DFT results

Q: What does DFT (PBEsol) give for tungstic oxide (P4̄2₁m, No. 113) (-2.4% strain along the [001] axis, no transverse cell relaxation) (remark: doubtful)?
A: The electron effective mass m* is 0.36 m_e.
In the lab, unstrained WO3 (P21/c) shows an electron mass of 0.9 m_e (298 K, approximate value).

Task: estimate the TASK result for YTeF (P63/mmc).
Answer: electron effective mass m* 0.48 m_e

Q: What does r2SCAN+SOC give for Li₃YAs₂ (P3̄m1, No. 164)?
A: The electron effective mass m* is 0.33 m_e.

Task: estimate the DFT (PBEsol) result for BaSi₇P₁₀ (P1, No. 1) (ε_biax = -1.6% in the (001) plane) (remark: doubtful).
Answer: electron effective mass m* 0.31 m_e

Task: estimate the HSE06+D3(BJ) result for C₄H₁₀N₂O₄ (Pccn, No. 56) (ε_biax = +2% in the (010) plane, all other strains zero).
Answer: electron effective mass m* 2.65 m_e

Task: estimate the DFT (PBEsol) result for C₁₃H₁₁Br₂N₂Sb (Cm, No. 8) (ε_biax = -1% in the (001) plane) (remark: doubtful: the cell may not be fully relaxed).
Answer: electron effective mass m* 3.28 m_e

Q: What does DFT (PBEsol) give for Ag₂CdSiS₃Te (Pc, No. 7)?
A: The electron effective mass m* is 0.21 m_e.

Task: estimate the LAK result for LuScTa₂O₈ (P2, No. 3) (ε_biax = +1.5% in the (100) plane) (remark: doubtful).
Answer: electron effective mass m* 1.85 m_e

Q: What does DFT-LDA give for AlB₄N₅ (I4̄m2, No. 119)?
A: The electron effective mass m* is 0.50 m_e.

Task: estimate the DFT (PBEsol) result for Ba₂Ti₂SnO₈ (C2/m, No. 12) (remark: doubtful).
Answer: electron effective mass m* 2.50 m_e

Q: What does r2SCAN meta-GGA give for a 2D slab of bismuthyl iodide?
A: The electron effective mass m* is 0.20 m_e.

Task: estimate the GLLB-SC result for ordered AlP₀.₅Sb₀.₅ (I4̄2d, No. 122) (uniaxially strained by -0.8% along [100]) (remark: doubtful).
Answer: electron effective mass m* 0.37 m_e

Q: What does r2SCAN+D3(BJ) give for SnHfBr6 (C2/m) (remark: doubtful)?
A: The electron effective mass m* is 0.69 m_e.

Task: estimate the r2SCAN meta-GGA result for MgBeSi2As4 (I-4) (-1% biaxial strain in the (001) plane) (remark: doubtful).
Answer: electron effective mass m* 0.36 m_e

Q: What does HSE06+D3(BJ) give for C6N6O3 (P21)?
A: The electron effective mass m* is 2.42 m_e.

Q: What does DFT (PBEsol) give for zirconium orthogermanate (I4̄m2, No. 119)?
A: The electron effective mass m* is 0.60 m_e.

Task: estimate the TASK result for MgPb3S3Se (R3m).
Answer: electron effective mass m* 0.31 m_e

Q: What does r2SCAN meta-GGA give for LaAlTiO₅ (C2/c, No. 15) (ε_biax = -3% in the (001) plane) (remark: doubtful)?
A: The electron effective mass m* is 3.74 m_e.

Q: What does DFT-LDA give for ordered Ga₀.₅Al₀.₅P (P3m1, No. 156) (ε_biax = -1% in the (0001) plane)?
A: The electron effective mass m* is 0.27 m_e.

Q: What does r2SCAN+rVV10 give for ordered SnTe₀.₂₅S₁.₇₅ (P3m1, No. 156) (ε_biax = +3% in the (0001) plane)?
A: The electron effective mass m* is 0.46 m_e.

Task: estimate the DFT (PBEsol) result for NaNbS₂ (P6̄m2, No. 187) (ε_biax = -2% in the (0001) plane).
Answer: electron effective mass m* 0.47 m_e

Q: What does DFT-LDA give for SiCl₂F₃I (Cmce, No. 64) (at a pressure of 2 GPa)?
A: The electron effective mass m* is 1.38 m_e.

Q: What does DFT-LDA give for C₂₈H₁₂F₄N₄O₂S₂ (P1̄, No. 2) (at a pressure of 4 GPa) (remark: doubtful: the gap is so narrow that the bands may be inverted)?
A: The electron effective mass m* is 1.27 m_e.

Task: estimate the HSE06 hybrid DFT result for Rb₂CaBr₄ (I4/mmm, No. 139).
Answer: electron effective mass m* 0.39 m_e